When an In atom (neighbours O at 2.13, 2.14, 2.19, 2.27, 2.30 and 2.34 Å; nearest metal Zn at 3.09 Å; 4.17 Å from the defect) at interstitial H (charge 0; as H on metal; nearest metals Zn at 1.6 Å, In at 2.0 Å, Zn at 2.5 Å, Zn at 2.7 Å and Ga at 3.0 Å) in amorphous InGaZnO4 is calculated with r2SCAN meta-GGA (remark: a learned potential made the glass; the structure isn't a minimum in HSE06; this form is never the stable one in HSE06), the local s spin magnetization inside the PAW sphere is -0.001 electrons, the p-projected spin density integrated over the atomic PAW sphere is -0.001 electrons and the d-projected spin population within the atomic PAW sphere is 0.000 electrons.
When solid Ga2(C4H10N2O2)(Me)4 (C4H10N2O2 has SMILES CN([O-])CCN(C)[O-]) (molecular crystal, space group Pbcn, 4 formula units per primitive cell) is calculated with r2SCAN+rVV10//rev-vdW-DF2 (remark: the same calculation in rev-vdW-DF2 missed its lab check on differences between like compounds), the ΔE_sub (static, no vibrations) is 110.8 kJ/mol and the subl. enthalpy (298 K, ΔE_static − 2RT approximation) is 105.8 kJ/mol.
When the reaction O-H* + InCl3 → O-InCl2* + HCl (first ligand exchange) on α-cristobalite SiO2(101) with 4.9 single silanols per nm² (1.63 nm² cell) is calculated with transition-state theory on HSE06-D3(BJ)//r2SCAN+rVV10 with a CCSD(T) cluster correction (remark: r2SCAN+rVV10 missed its lab check on barriers; the products lie above the transition state), the decadic logarithm of the unimolecular rate constant (s⁻¹) for reaction of the adsorbed complex at 100 °C is 3.0, the decadic logarithm of the unimolecular rate constant (s⁻¹) for reaction of the adsorbed complex at 200 °C is 4.9, the decadic logarithm of the unimolecular rate constant (s⁻¹) for reaction of the adsorbed complex at 300 °C is 6.1 and the decadic logarithm of the unimolecular rate constant (s⁻¹) for reaction of the adsorbed complex at 400 °C is 7.0.
We ran r2SCAN+rVV10 on rescaled rev-vdW-DF2 geometries on one silver atom incorporated on the scandium sublattice of Al₃Sc at 2.6 Å below the Al/Sc-terminated (111) face (remark: the same calculation in rev-vdW-DF2 missed its lab check on pure metals) and found that its substitutional formation energy E_form (Ag supplied by solid silver, Sc removed to solid scandium) is 2.35 eV and its solute segregation energy (zero at the corresponding site 4.9 Å deep, negative where this site is more stable) is -0.62 eV.
We ran r2SCAN+rVV10 on Cl adatom on OH/H-terminated GaAs(110) (one OH per top Ga, one H per top As) (surface coverage 0.74 /nm²) (remark: not checked against measurements; a bond of the surface opens) and found that its E_slab+ads − E_slab − E_ads,free is -2.53 eV and its adsorption energy per half Cl₂ molecule consumed, free Cl₂ as reference is -1.23 eV.
When an O atom (neighbours Zn at 1.92 Å (which has 4 O), In at 2.04 Å (6 O), In at 2.06 Å (6 O)) in amorphous oxide with a metal composition of In:Ga:Zn = 5:1:3 (quenched, defect-free, sample ID 4) is calculated with r2SCAN ΔSCF (remark: not checked against measurements; a learned potential made the glass), the O 1s core-level shift (CLS) from the mean O binding energy in the pristine film is -0.32 eV.
We ran PBE0-D3(BJ)//ωB97X-D3(BJ) on the gas-phase dissociative ionization e⁻ + Ir(chd) → Ir + chd⁺ + 2 e⁻ (chd: 1,3-cyclohexadiene) (remark: not checked against measurements; includes a large, rough spin-orbit shift) and found that its 0 K thermochemical limit for the reaction is 10.16 eV.
We ran ωB97M-V//ωB97X-D3(BJ) on the gas-phase dissociative electron attachment e⁻ + GaMe(Me-amd) → Ga(Me-amd)⁻ (rearranged) + CH3 (Me-amd: N,N'-dimethylacetamidinato) (remark: not checked against measurements) and found that its 0 K thermochemical limit for the reaction is 1.51 eV.
When a single Ti adatom on bare TiC(100) is calculated with rev-vdW-DF2 (remark: the same calculation in r2SCAN+rVV10 missed its lab check on metal adatoms), the adsorption energy referenced to the isolated gas-phase atom (negative if bound) is -4.199 eV.
We ran PBEsol ΔSCF on HSE06 geometries on a Si atom (bonded to 1 H at 1.50 Å and 4 O at 1.68 to 1.76 Å; bonded to the added H; 3.3 Å into the amorphous SiO2 from the interface) at interstitial H (charge -1; 4.5 Å into the amorphous SiO2 from the interface) in a stack of SiO₂/Si₀.₅Ge₀.₅(001) system with the in-plane lattice parameter fixed to that of Si (remark: atoms' shifts narrowly missed their lab check; one small model of the interface; the alloy is an ordered stand-in; the frozen core made Si's shifts 12% too large in test molecules) and found that its change in the same atom's Si 2p binding energy on introducing the defect is -1.99 eV, its Si 2p binding-energy shift excluding final-state screening, vs. the same atom with no defect is -1.76 eV and its final-state relaxation contribution to the Si 2p BE shift vs. the same atom with no defect is -0.23 eV.
We ran DD-RSH-CAM on La on the Ti site (LaTi) in rhombohedral barium titanium oxide (R3m) (remark: a lower state may be missing; a charge may not be stable; the carriers may be the host's own; a further charge may be stable; this method missed its lab check) and found that its q_max (stable charge states) is 1 e.
When carbon substituted for silicon at the (113) twin boundary in C54-structured TiSi₂ (0.72 nm² of boundary area per solute atom, cell axes in order of increasing length a, b, c) is calculated with r2SCAN meta-GGA (remark: not checked against measurements; the fracture surfaces are metastable), the Rice-Wang embrittlement energy per solute atom, signed negative for embrittlers and positive for cohesion enhancers, solute not redistributed after cleavage is -0.06 eV, the W_sep(segregated) − W_sep(clean), as-cleaved solute position is -0.01 J/m2 and the free surface segregation energy E_seg (bulk TiSi₂ substitutional reference, solute not moved from its as-cleaved site, exothermic negative) is -1.88 eV.
When Ga on the P site (GaP) in ZB indium monophosphide (net magnetization 2 μB (q = +2), 3 μB (q = +1)) is calculated with HISS (remark: one charge is never the lowest (negative U); the same atoms are lower as another defect; the spin is unsure; such barriers missed their lab check, and real ones can be far lower), the classical hole capture barrier at charge +1 from the configuration coordinate diagram is 0.06 eV.
When an O atom (bonded to 1 In, 2 Ga and 1 Zn; 3.79 Å from the defect) at interstitial H (charge -1; as a hydroxyl; nearest metals Zn at 2.5 Å, Zn at 2.5 Å, Zn at 2.5 Å, Ga at 3.2 Å and Ga at 3.2 Å) in amorphous oxide with a metal composition of In:Ga:Zn = 1:2:1 is calculated with r2SCAN meta-GGA (remark: not checked against measurements; a learned potential made the glass; metals trap two of the electrons, and in HSE06 such forms are almost never as stable as charge +1; includes a lasting rearrangement of the glass; without the cell's charged background, about 0.2 eV higher per unit of positive charge; with the core hole its sign may differ), the initial-state contribution to the O 1s binding energy shift from the average over O atoms in the defect-free film is 0.43 eV and the initial-state O 1s core-level binding energy shift relative to the same atom in the defect-free structure is 0.31 eV.
We ran scalar-relativistic PBE0 on the Os–Pt pair (neutral atoms, isolated) (pair energy minus the sum of the isolated-atom energies, lowest state found) (remark: not checked against measurements) and found that its pair potential V(r) at r = 1 Å is 310.0 eV.
We ran scalar-relativistic r2SCAN on an isolated pair of neutral Sc and Te atoms (lowest electronic state found, relative to the separate atoms) (remark: not checked against measurements) and found that its pair potential V(r) at r = 0.6 Å is 1048.4 eV, its pair potential V(r) at r = 0.7 Å is 617.8 eV, its pair potential V(r) at r = 0.8 Å is 390.0 eV, its pair potential V(r) at r = 0.9 Å is 258.4 eV, its pair potential V(r) at r = 1 Å is 175.5 eV and its pair potential V(r) at r = 1.1 Å is 119.3 eV.
When the aqueous conversion of [NiF3(H2O)3]⁻ (octahedral, triplet) to [NiF3(H2O)2]⁻ (square pyramidal, triplet) (H₂O(l) used to balance the equation) is calculated with ωB97M-V/SMD//B3LYP-D4 with no outer waters (remark: not checked against measurements), the standard Gibbs energy difference (products − reactants) at 25 °C is 5.3 kJ/mol.
We ran r2SCAN+rVV10 on a 4-layer stack of H-MoTe2 in AbA BcB CaC AbA stacking (sites lettered from the bottom, anions in capitals, doped by two symmetric gates, carriers at 300 K, atoms held fixed) (remark: not checked against measurements) and found that its fraction of the added charge held by layer 1 from the bottom with the stack doped to 0.3×10¹³ electrons per cm² is 0.41, its fraction of the added charge held by layer 2 from the bottom with the stack doped to 0.3×10¹³ electrons per cm² is 0.36, its fraction of the added charge held by layer 3 from the bottom with the stack doped to 0.3×10¹³ electrons per cm² is 0.18, its fraction of the added charge held by layer 4 from the bottom with the stack doped to 0.3×10¹³ electrons per cm² is 0.05, its fraction of the added charge held by layer 1 from the bottom with the stack doped to 1×10¹³ electrons per cm² is 0.39 and its fraction of the added charge held by layer 2 from the bottom with the stack doped to 1×10¹³ electrons per cm² is 0.32.
We ran RPBE ΔSCF on r2SCAN+rVV10 geometries on a surface N atom (bonded to 5 Ti, and to Mo of the adsorbate; 0.1 Å below the adsorbate-free surface's top heavy atom) beside the adsorbed product of the step MoO2Cl* → MoO2* + Cl* (earlier: MoO2Cl2 dissociates at its bond to Cl) on clean (100) surface of TiN (at a coverage of 0.86/nm²) (remark: its lab check passed, but had no case like this; the product may have lower forms) and found that its N 1s core-level binding energy (CLBE, Fermi-level reference, aligned to one measured peak) is 397.70 eV and its N 1s binding energy shift relative to the substrate peak is 0.48 eV.
We ran HSE06 hybrid DFT on Ir on the Ti site (IrTi) in anatase titanium(IV) oxide (I4₁/amd) and found that its shortest Ir–O bond length, q = +1 is 1.89 Å, its displacement of Ir from the lattice site in charge state +1 is 0.04 Å, its shortest Ir–O bond length, q = 0 is 1.91 Å, its displacement of Ir from the lattice site in charge state 0 is 0.04 Å, its shortest Ir–O bond length, q = -1 is 2.01 Å and its displacement of Ir from the lattice site in charge state -1 is 0.01 Å.
We ran r2SCAN meta-GGA on Re substituting for Mo at the Σ5 (310)[001] symmetric tilt grain boundary in bcc Mo (GB coverage of one Re atom per 0.31 nm², uniaxial strain along the GB normal at 0 K with no lateral strain, 52-site bicrystal supercell, shortest dimension 5.2 Å, 13 Å between GBs, zero strain at the solute-free bicrystal length, positive in tension) and found that its stress along the loading direction at 0% strain is 0.3 GPa, its stress along the loading direction at 3% strain is 11.8 GPa, its stress along the loading direction at 6% strain is 20.9 GPa, its stress along the loading direction at 9% strain is 27.7 GPa, its stress along the loading direction at 10.5% strain is 27.8 GPa and its stress along the loading direction at 11.25% strain is 26.9 GPa.
When interstitial H in monoclinic HfO2 (P21/c) (charge -1, C1 symmetry, local vibrational mode: the highest of 3) is calculated with r2SCAN meta-GGA, the harmonic wavenumber is 1538 1/cm and the wavenumber ν̃ in the harmonic approximation for ²H on the defect's H site is 1101 1/cm.
When the reaction Si-N + H2 → Si-H + H-N of one molecule with one Si-N bond in a-Si₃N₄ (local geometry of one bond selected for a low transition state: length 1.79 Å, Si–N–Si angles involving it 108° and 123°, 4 N nearest neighbours at the attacked Si, 3 Si at the leaving N) is calculated with rev-vdW-DF2 on r2SCAN+rVV10 geometries (remark: the same calculation in r2SCAN+rVV10 missed its lab check on reaction energies; a learned potential made the glass), the energy of the product minus that of the free molecule plus the empty glass is 0.21 eV.
We ran B3LYP-D4/C-PCM on TS2 for Si–O bond cleavage in Si(OSiH₃)₂Cl-OSiH₃ (SiO₂ cluster model) by aqueous OH⁻ (3 further explicit waters, etchant at 1 mol/L, associative path; at this point: Si-O breaks and H transfer) and found that its d(Si–O) for the bond to the leaving group is 2.401 Å and its modulus of the imaginary frequency ω_i is 167 1/cm.